With HSE06 on r2SCAN+rVV10 geometries, we obtain for scandium-doped wurtzite GaN (66.7% of cation sites) (zero stress, one Sc32Ga16N48 SQS supercell, best unconstrained minimum-energy path found for switching 48 f.u.) a calculated bandgap (at the transition state) of 2.32 eV. Calculations on initially clean AlN(10-10) with 1.1 nm⁻² of N replaced, each by 3 F (cell area 0.93 nm²) with r2SCAN+rVV10 yield a VBM of the upper half of the slab vs. vacuum of -7.01 eV and a LUMO level of the upper half of the slab relative to vacuum of -3.25 eV. With r2SCAN, we obtain for C on Si's site next to interstitial K in α-quartz SiO2 (P3221) (charge +1) (remark: such values missed their lab check) an O 1s XPS binding energy shift from the pristine host (initial-state approximation, one atom 3.1 Å away from the defect center) of 1.03 eV, an O 1s XPS binding energy shift from the pristine host (initial-state approximation, one atom 3.2 Å away from the defect center) of 0.88 eV, a Si 2p XPS binding energy shift from the pristine host (initial-state approximation, one atom 3.5 Å away from the defect center) of 0.95 eV, a Si 2p XPS binding energy shift from the pristine host (initial-state approximation, one atom 3.6 Å away from the defect center) of 0.89 eV, an initial-state contribution to the O 1s XPS binding-energy shift from the pristine crystal, averaged over 2 atoms 3.8 Å from the defect centre of 1.17 eV and a Si 2p XPS binding energy shift from the pristine host (initial-state approximation, one atom 4.5 Å away from the defect center) of 1.09 eV. Calculations on a Ga atom (bonded to 4 O; 2.53 Å from the defect) at interstitial H (charge -1; as H on metal; nearest metals In at 1.8 Å, Zn at 1.9 Å, In at 2.3 Å, Ga at 2.5 Å and Zn at 3.4 Å) in amorphous In-Ga-Zn-O (In:Ga:Zn = 5:1:3) with LAK on r2SCAN geometries (remark: such values missed their lab check; a learned potential made the glass; usually not the lowest form at this charge) yield a ⁷¹Ga QCC (C_Q) of 12.2 MHz. Calculations on a Si-for-O substitution in t-hafnium oxide with r2SCAN (remark: this charge state isn't settled) yield a Q_Bader(Si), q = +6 of 3.32 e and a Q_Bader(Si), q = -2 of -1.37 e. With r2SCAN, we obtain for an excess nitrogen atom in a-Ti37Al27C36 (in one cell, at the most stable site, with nearby atoms Al 1.95, Ti 2.04, Ti 2.07, Ti 2.16, Ti 2.23, Ti 2.50 Å away) (remark: a learned potential made the glass) a vibration frequency of the softest of the three nitrogen modes in a static host of 400 cm^-1, a N vibrational frequency (host atoms fixed, middle of three modes) of 467 cm^-1 and a nitrogen vibrational wavenumber in the fixed host (highest of three modes) of 550 cm^-1. Calculations on a neutral Al vacancy in OsAl (Pm-3m) (reconstructed, with one Os atom moved from its own site to a site of Al, removed Al referred to the pure element) with r2SCAN (remark: not checked against measurements) yield a defect formation enthalpy ΔH_f of 3.21 eV. Calculations on Al(CH3)3Cl(ads) → Al(CH3)2Cl(ads) + CH3(ads) on mixed-terminated (Al/Ir) IrAl(110) with rev-vdW-DF2 (remark: this method missed its lab check) yield an activation barrier relative to the adsorbed reactant of 0.06 eV.